With r²SCAN+rVV10, we obtain for the reaction Ge-O + NH3 → Ge-NH2 + H-O of one molecule with one Ge-O bond in amorphous phase of GeO2 (at one 1.77 Å bond picked for a low transition state, with the attacked Ge bonded to 4 O, and the leaving O to 2 Ge at an angle of 114° to the bond, in the product) (remark: a learned potential made the glass) a distance from the attacked Ge to the leaving O of 3.38 Å, a distance from the attacked Ge to the molecule's N of 1.82 Å, a distance from the molecule's N to the transferred H of 1.68 Å and a distance from the leaving O to the transferred H of 1.00 Å.